- Sn3STe2 [C2/m], on the lattice of Ge3STe2: DFT-r2SCAN average nearest-neighbor distance 2.927 Å, average distance from the Sn site to the atoms in its nearest-neighbour shell 2.980 Å
- Cd₅SnS₄Te₂ [P3m1], in the Cd₅ZnS₄Te₂ lattice: DFT-r2SCAN average nearest-neighbor distance 2.573 Å, Sn-site bond length averaged over the 4 nearest neighbours 2.723 Å
- ScIr2In [Fm-3m], on the lattice of ScNi2In: DFT-r2SCAN average nearest-neighbor distance 2.694 Å, Ir-site bond length averaged over the 8 nearest neighbours 2.694 Å
- MoRu [Pm3̄m], in the VRu lattice: DFT-r2SCAN average nearest-neighbor distance 2.590 Å, Mo-site bond length averaged over the 8 nearest neighbours 2.590 Å
- YGa₂Ge₂ [P3̄m1], in the YAl₂Ge₂ lattice: DFT-r2SCAN average nearest-neighbor distance 2.614 Å, Ga-site bond length averaged over the 4 nearest neighbours 2.531 Å
- AgCuZnSiSe₄ [I4̄], +1% biaxial strain parallel to (100), zero out-of-plane strain: DFT-HSE06 average nearest-neighbor distance 2.396 Å, smallest first-neighbour distance of silicon 2.308 Å, d_max from Si to its first coordination shell 2.308 Å
- ordered Cs₁.₅Li₁.₅P [R3̄m], in the Cs₃Li₃As₂ lattice: DFT-HSE06 average nearest-neighbor distance 2.941 Å, P-site bond length averaged over the 3 nearest neighbours 2.425 Å
- tetradymite Bi₂Te₂S, shear strain of +2.25% between the [11̄00] and [0001] directions: r2SCAN+rVV10 average nearest-neighbor distance 3.013 Å, smallest first-neighbour distance of bismuth 3.002 Å, d_max from Bi to its first coordination shell 3.035 Å
- RbIrS₂ [R3̄m], in the KIrS₂ lattice: DFT-r2SCAN average nearest-neighbor distance 2.580 Å, Rb-site bond length averaged over the 6 nearest neighbours 3.117 Å
- Zr3TaN [Pm-3m], on the lattice of Ti3TaN: DFT-r2SCAN average nearest-neighbor distance 2.254 Å, Zr-site bond length averaged over the 2 nearest neighbours 2.081 Å
- CuCNSe [P6₃mc], in the CuCNS lattice: DFT-r2SCAN average nearest-neighbor distance 1.483 Å, average distance from the Se site to the atoms in its nearest-neighbour shell 1.790 Å
- Ag₂Ga₂S₃Te [P3m1], in the In₂Ga₂S₃Te lattice: r2SCAN+D3(BJ) average nearest-neighbor distance 2.398 Å, Ag-site bond length averaged over the 4 nearest neighbours 2.353 Å
- BaAu2SiTe3Se [P1], +1.6% uniaxial strain along [100], other dimensions held: DFT-HSE06 average nearest-neighbor distance 2.579 Å, smallest first-neighbour distance of tellurium 2.529 Å, d_max from Te to its first coordination shell 2.609 Å
- LaLuO₃ [P6₃/mmc], in the LaScO₃ lattice: DFT-HSE06 average nearest-neighbor distance 2.169 Å, Lu-site bond length averaged over the 5 nearest neighbours 2.139 Å
- TiSi [P4/mmm], on the lattice of TiAl: DFT-r2SCAN average nearest-neighbor distance 2.814 Å, Si-site bond length averaged over the 12 nearest neighbours 2.832 Å
- AuCu₃ [Pmm2], in the AuAg₃ lattice: DFT-PBEsol average nearest-neighbor distance 2.733 Å, Cu-site bond length averaged over the 12 nearest neighbours 2.865 Å
- L12 Ag₃In, shear strain of +1.8% between the [110] and [001] directions: DFT-r2SCAN average nearest-neighbor distance 2.943 Å, smallest first-neighbour distance of silver 2.943 Å, d_max from Ag to its first coordination shell 2.980 Å
- Hg₃NBr₃ [Pm], in the Hg₃NI₃ lattice: DFT-HSE06 average nearest-neighbor distance 2.371 Å
- Si2Ge3C [Imm2], +1.5% shear strain between [010] and [100]: DFT-r2SCAN average nearest-neighbor distance 2.140 Å, smallest first-neighbour distance of silicon 2.353 Å, d_max from Si to its first coordination shell 2.398 Å
- PbCO₂Cl [C2/m], +2% biaxial strain parallel to (010), zero out-of-plane strain: DFT-r2SCAN average nearest-neighbor distance 1.835 Å, smallest first-neighbour distance of lead 2.475 Å, d_max from Pb to its first coordination shell 2.835 Å
- CdGa3 [P4/mmm], on the lattice of MgGa3: DFT-r2SCAN average nearest-neighbor distance 2.922 Å, Cd-site bond length averaged over the 12 nearest neighbours 2.926 Å
- Co₈N [Fm3̄m], shear strain of +3% between the [001] and [110] directions: DFT-r2SCAN average nearest-neighbor distance 2.017 Å, smallest first-neighbour distance of cobalt 1.878 Å, d_max from Co to its first coordination shell 2.573 Å
- Ba₂Ag₂SeTeF₂ [P4mm], +3% biaxial strain parallel to (100), zero out-of-plane strain: DFT-HSE06 average nearest-neighbor distance 2.765 Å, smallest first-neighbour distance of barium 2.661 Å, d_max from Ba to its first coordination shell 2.751 Å
- In2AlPSb2 [P3m1], on the lattice of In2AlAsSb2: DFT-r2SCAN average nearest-neighbor distance 2.623 Å, P-site bond length averaged over the 4 nearest neighbours 2.607 Å